First-principles data

| Formula | Functional | Remark | n-type Schottky barrier [eV] | p-type Schottky barrier [eV] |
|---|---|---|---|---|
| W(110) (Im-3m)/ZrO2(110) (Pca21), coincidence cell 2 | r2SCAN+rVV10 with HSE06 band edges | this method failed a lab check: a barrier's change between two metals on one substrate | 1.44 | 4.06 |